Computed values

At the ωB97X-D3(BJ) level, the oxidative addition Pt(CH₃)₂(g) + N₂H₄(g) → Pt(CH₃)₂(NH₂)₂(g) shows an entropy of reaction at 298 K and 1 bar of -175.2 J/(mol K) and a ΣZPE(products) − ΣZPE(reactants) of 5.0 kJ mol⁻¹.
At the ωB97X-D3(BJ) level, the exchange reaction AlF₃(g) + Al(CH₃)₂Cl(g) → AlClF₂(g) + Al(CH₃)₂F(g) shows an entropy of reaction at 298 K and 1 bar of 12.6 J/(mol K) and a ΣZPE(products) − ΣZPE(reactants) of -0.4 kJ mol⁻¹.
According to ωB97X-D3(BJ), the oxidative addition RhCl(PF₃)₂(g) + HCl(g) → RhHCl₂(PF₃)₂(g) has an entropy of reaction at 298 K and 1 bar of -151.5 J/(mol K) and a ΣZPE(products) − ΣZPE(reactants) of 8.1 kJ mol⁻¹.
At the ωB97X-D3(BJ) level, the gas-phase conversion of Hf(N(CH₃)₂)4 to Hf(N(CH₃)₂)3(SiH₃) by SiH₄ with elimination of HN(CH₃)₂ shows an entropy of reaction at 298 K and 1 bar of 22.9 J/(mol K) and a ΣZPE(products) − ΣZPE(reactants) of 13.6 kJ mol⁻¹.
At the ωB97X-D3(BJ) level, the gas-phase reaction Ru(C2H5)Cp(CO)2 + SiH(OSiH3)3 → RuHCp(CO)2 + Si(OSiH3)3(CH2CH3) (second reactant: a molecular model of a hydride; surface modeled: silica) shows an entropy of reaction at 298 K and 1 bar of 11.1 J/(mol K) and a ΣZPE(products) − ΣZPE(reactants) of -2.0 kJ mol⁻¹.
At the ωB97X-D3(BJ) level, the gas-phase ligand exchange TiF4 + SiH3N(CH3)2 → Ti(N(CH3)2)F3 + SiH3F shows an entropy of reaction at 298 K and 1 bar of 7.3 J/(mol K) and a ΣZPE(products) − ΣZPE(reactants) of -1.2 kJ mol⁻¹.
According to ωB97X-D3(BJ), the gas-phase reaction HfI4 + Si(OSiH3)3 → HfI3 + SiI(OSiH3)3 (second reactant: a molecular model of an E′ centre, which is a threefold Si with an unpaired electron; surface modeled: silica) has an entropy of reaction at 298 K and 1 bar of -3.4 J/(mol K) and a ΣZPE(products) − ΣZPE(reactants) of 4.0 kJ mol⁻¹.
According to ωB97X-D3(BJ), the gas-phase ligand exchange Ni(EtCp)2 + AlH3 → NiH(EtCp) + AlH2(EtCp) has an entropy of reaction at 298 K and 1 bar of 48.5 J/(mol K) and a ΣZPE(products) − ΣZPE(reactants) of 3.7 kJ mol⁻¹.
According to ωB97X-D3(BJ), the gas-phase oxygen transfer Ir(acac)(CO) + N2O → IrO(acac)(CO) + N2 (acac: acetylacetonate) has an entropy of reaction at 298 K and 1 bar of 7.0 J/(mol K) and a ΣZPE(products) − ΣZPE(reactants) of -9.2 kJ mol⁻¹.
According to ωB97X-D3(BJ), the gas-phase protolysis CoCp(CO)2 + CH3OH → Co(CH3O)(CO)2 + CpH has an entropy of reaction at 298 K and 1 bar of 60.1 J/(mol K) and a ΣZPE(products) − ΣZPE(reactants) of -12.0 kJ mol⁻¹.
According to ωB97X-D3(BJ), the gas-phase reaction Al(CH3)3 + Si(OOH)(OSiH3)3 → Al(OOSi(OSiH3)3)(CH3)2 + CH4 (second reactant: a molecular model of a hydroperoxide; surface modeled: silica) (remark: the new group bends back onto the metal, which a surface may not allow) has an entropy of reaction at 298 K and 1 bar of -77.2 J/(mol K) and a ΣZPE(products) − ΣZPE(reactants) of 3.2 kJ mol⁻¹.
According to ωB97X-D3(BJ), the gas-phase formation of MoO₂(SiHCl₂)Br and HBr from MoO₂Br₂ and SiH₂Cl₂ by silylation (remark: a species has a lower, rearranged form) has an entropy of reaction at 298 K and 1 bar of -9.0 J/(mol K) and a ΣZPE(products) − ΣZPE(reactants) of -7.3 kJ mol⁻¹.